Simulation summary

formation of RuF4 and GeH3F from RuF5 and GeH3 via gas-phase abstraction by ωB97X-D3(BJ) → Ru-F distance (reacting bond in the first reactant) 1.83 Å, Ru-F Mayer bond order (reacting bond in the first reactant) 0.89, Hirshfeld charge on the Ru in the first reactant 1.02 e
interstitial H near the interface of HfO2 on GaN(0001), 3.9 Å into the amorphous HfO2 from interface 1, the Ga face, (0001), of GaN against HfO2, bonded to 1 O at charge +1, bonded to 3 Hf at charge -1 by HISS (remark: one site in one model; one charge is only metastable; the glass itself may hold the carrier; includes a wider rearrangement of the stack; its depth differs with its charge; the same calculation in HSE06 missed its lab check) → transition level above valence band of GaN (+1/-1) 4.24 eV
AuAl2 intermetallic (Fm-3m, No. 225), Mo diffusion via vacancies, on Al's site, paired with a vacancy of Al, rich limits set by the pure elements or spontaneous vacancies, ignoring other compounds by PBEsol on r2SCAN geometries (remark: the same calculation in r2SCAN missed its lab check; may not be converged with the cell's size; a moment differs between the k-meshes; diffusion in real samples may be far faster) → activation energy of diffusion with equilibrium vacancies (Au-rich) 2.46 eV, activation energy of diffusion with equilibrium vacancies (Al-rich) 3.13 eV
interstitial C at the MoSi2(110)/TaN(0001) coincidence interface (tetragonal MoSi2, N-terminated WC-type TaN), one solute atom per 0.71 nm², matched at 4:9 surface cells, rotated by 0.1°, TaN strained by 2.8% and 2.5% by r²SCAN (remark: this method missed its lab check; an idealized interface, with no sites tried inside the TaN; the fracture surfaces are metastable; the host has moments that may be an artifact) → Rice-Wang change in the work of separation per solute atom (negative if embrittling) (solute on the MoSi2 fracture surface) -1.15 eV, change in the work of separation per area (solute on the MoSi2 fracture surface) -0.26 J/m²